First-principles data

We ran ωB97M-V/SMD//B3LYP-D4 on the first intermediate in the aqueous cleavage of the Mo-O bond of MoO2(OH)-OMoO2OH (a cluster model of MoO3) by HF2⁻ (1 further explicit water, etchant at 1 mol/L, a path on which the metal first binds the new group; at this point: with the bond whole and a new group other than water on the metal) and found that its Wiberg bond index of the Mo–O bond to the leaving group is 0.73, its charge of the central Mo in Knizia's intrinsic atomic orbital scheme is 1.92 e, its IAO charge q(O) of the leaving atom is -0.81 e and its WBI of the newly formed Mo–F bond is 0.56.
When the intermediate for Mo-O bond breaking in aqueous HF etching of MoO$_3$ (cluster model MoO$_2$(OH)-OMoO$_2$OH) (no further explicit waters, etchant at 1 mol/L, a path on which the metal first binds the new group; at this point: with the bond whole and a new group other than water on the metal) is calculated with ωB97M-V/SMD//B3LYP-D4, the Wiberg bond index of the Mo–O bond to the leaving group is 0.71, the charge of the central Mo in Knizia's intrinsic atomic orbital scheme is 1.98 e, the IAO charge q(O) of the leaving atom is -0.79 e and the WBI of the newly formed Mo–F bond is 0.60.